formula & space group & case & method & surface energy per unit area [J/m²] \\
\hline
C$_{26}$H$_{28}$CdN$_{4}$O$_{8}$ & P$\bar{1}$, #2 & (10$\bar{1}$) surface, terminated by H (out of HO), with H (out of CH$_{3}$), C, CH, C (out of CH), H (out of CH), C, CH$_{2}$ (out of CH$_{3}$), O, H, CH, O (out of HO) and CH$_{4}$N beneath & r2SCAN+rVV10 & 0.1 \\
HfRh$_{4}$Zn$_{3}$ & P4/mmm, #123 & (101) surface, terminated by a half-occupied layer of Zn, with 2 Rh beneath & r²SCAN & 2.3 \\
IrBi2 & P21/c & (100) surface, ending in Bi over Ir & r2SCAN+rVV10 & 1.1 \\
perovskite-type YRh$_{3}$B & - & (111) surface, terminated by a half-occupied layer of B, with YRh$_{3}$ beneath & r²SCAN & 2.2 \\
FePO$_{4}$-II & - & (112) surface, O-terminated, with O, O and PO beneath & r2SCAN+U & 0.6 \\
Sr$_{3}$As$_{4}$ & Fdd2, #43 & (100) surface, terminated by 2 As, with 3 Sr beneath & r2SCAN+rVV10 & 0.7 \\
ThPS & P4/nmm, #129 & (001) surface, S-terminated, with Th beneath & r²SCAN & 0.5 \\
cinnabar-type HgTe & - & (10$\bar{1}$2) surface, Te-terminated, with Hg$_{3}$Te beneath & r2SCAN+rVV10 & 0.3 \\
SiSe$_{2}$ & P2$_{1}$/c, #14 & (100) surface, terminated by 2 Se, with Si beneath & r2SCAN+rVV10 & 0.1 \\
Sc$_{7}$Te & Cmcm, #63 & (010) surface, terminated by 2 Sc, with Sc beneath & r²SCAN & 1.2 \\
hollandite-type AgMn$_{4}$O$_{8}$ & - & (110) surface, terminated by a half-occupied layer of Ag, with O beneath & r²SCAN & 0.8 \\
K$_{6}$HgSe$_{4}$ & P6$_{3}$mc, #186 & (10$\bar{1}$0) surface, K-terminated, with 2 K beneath & r2SCAN+rVV10 & 0.3 \\
Ba$_{3}$Ta$_{2}$O$_{8}$ & R$\bar{3}$m, #166 & (01$\bar{1}$5) surface, O-terminated, with 2 O beneath & r²SCAN & 0.6 \\
ScNb$_{2}$O$_{6}$ & P2$_{1}$/c, #14 & (001) surface, O-terminated, with Nb beneath & r²SCAN & 0.9 \\
Cd3ZnO4 & Pmn21 & (110) surface, ending in Cd over O and Cd & r²SCAN & 1.0 \\
AlB2-type CrB2 & P6/mmm & (10-10) surface, ending in half a plane of Cr over B & r²SCAN & 2.9 \\
ZnSbAsO$_{6}$ & P$\bar{3}$1c, #163 & (0001) surface, terminated by a half-occupied layer of Zn, with 3 O beneath & r²SCAN & 0.6 \\
Li16Ta2ON8 & R-3 & (10-17) surface, ending in N (out of LiTaN2) over Li, half a plane of Li, half a plane of Li, N, LiTaN (out of LiTaN2) and 2 Li & r²SCAN & 1.2 \\
BaSrCa2Se4 & P2/m & (111) surface, ending in BaSrCa2Se4 over BaSrCa2Se4 & r2SCAN+rVV10 & 0.5 \\
Ta$_{7}$Mo & C2/m, #12 & (112) surface, Ta$_{7}$Mo-terminated, with Ta$_{7}$Mo beneath & r²SCAN & 2.6 \\
Mn$_{3}$AlC & Pm$\bar{3}$m, #221 & (110) surface, terminated by a half-occupied layer of Mn, with MnAlC beneath & r²SCAN & 2.1 \\
Pd$_{5}$Ge & C2/m, #12 & (001) surface, terminated by a half-occupied layer of Pd, with Pd and Pd beneath & r²SCAN & 1.5 \\
La$_{9}$Ru$_{4}$In$_{5}$ & I4/mmm, #139 & (110) surface, In-terminated, with 2 Ru beneath & r²SCAN & 0.9 \\
Bi$_{8}$Te$_{3}$ & R$\bar{3}$m, #166 & (10$\bar{1}$1) surface, Te-terminated, with Bi, Bi and Bi beneath & r2SCAN+rVV10 & 0.6 \\